Computed values

(CH3)3CN adsorbed on Si-terminated tetragonal MoSi2(112), supercell area of 1.24 nm² by r2SCAN+rVV10//rev-vdW-DF2 (remark: not checked against measurements; the surface itself rearranges; a forced packing, past saturation) => coverage-dependent average formation energy per adsorbate, θ = 4.8 nm⁻², relative to CH4, NH3 and H2 in the gas phase 3.52 eV
adlayer of atomic Cu on Cu(111), supercell area of 0.9 nm² by r2SCAN+rVV10//rev-vdW-DF2 (remark: not checked against measurements; lies above a mixture of thinner and denser layers in rev-vdW-DF2) => average formation energy per adsorbate with respect to solid Cu, 20.0 adsorbates/nm² 0.20 eV
OH/NiSi(010) adlayer (Ni/Si-terminated substrate, axes b < a < c), supercell area of 1.16 nm² by optB88-vdW//rev-vdW-DF2 (remark: not checked against measurements; at best metastable in rev-vdW-DF2; lies above a mixture of thinner and denser layers in rev-vdW-DF2) => E_f per adsorbate at 7.8 nm⁻² (average, referenced to H2O(g) and H2(g)) -1.28 eV
an adlayer of SiH on Rh(111), 1.01 nm² cell by r2SCAN+rVV10//rev-vdW-DF2 (remark: lies above a mixture of thinner and denser layers in rev-vdW-DF2; the slab's lower magnetic state isn't used) => E_f per adsorbate at 13.9 nm⁻² (average, referenced to SiH4(g) and H2(g)) -1.32 eV
adlayer of NiCp on Si-terminated NiSi2(111), supercell area of 1.15 nm² by optB88-vdW//rev-vdW-DF2 (remark: not checked against measurements; lies above a mixture of thinner and denser layers in rev-vdW-DF2) => E_f per adsorbate at 4.3 nm⁻² (average, referenced to Ni(s), CH4(g) and H2(g)) 5.51 eV
Cp overlayer on the mixed Co/Si-terminated (110) face of CoSi2, supercell area of 1.62 nm² by RPBE//rev-vdW-DF2 (remark: not checked against measurements) => E_f per adsorbate at 0.6 nm⁻² (average, referenced to CH4(g) and H2(g)) 6.87 eV, E_f per adsorbate at 1.2 nm⁻² (average, referenced to CH4(g) and H2(g)) 6.62 eV, E_f per adsorbate at 1.9 nm⁻² (average, referenced to CH4(g) and H2(g)) 6.69 eV, E_f per adsorbate at 2.5 nm⁻² (average, referenced to CH4(g) and H2(g)) 6.80 eV, E_f per adsorbate at 3.7 nm⁻² (average, referenced to CH4(g) and H2(g)) 7.32 eV, E_f per adsorbate at 4.9 nm⁻² (average, referenced to CH4(g) and H2(g)) 7.66 eV
adlayer of atomic Ru on Ru(10-15), supercell area of 1.35 nm² by optB88-vdW//rev-vdW-DF2 (remark: not checked against measurements; lies above a mixture of thinner and denser layers in rev-vdW-DF2) => average formation energy per adsorbate with respect to solid Ru, 3.0 adsorbates/nm² 0.06 eV, average formation energy per adsorbate with respect to solid Ru, 11.8 adsorbates/nm² 0.06 eV, average formation energy per adsorbate with respect to solid Ru, 14.8 adsorbates/nm² 0.06 eV
CH3COCHCOCH3 adsorbate layer on the molybdenum (111) surface, 1.55 nm² cell, acac: acetylacetonate by rev-vdW-DF2 (remark: not checked against measurements; a forced packing, past saturation) => coverage-dependent average formation energy per adsorbate, θ = 4.5 nm⁻², relative to CH4, H2O and H2 in the gas phase 3.83 eV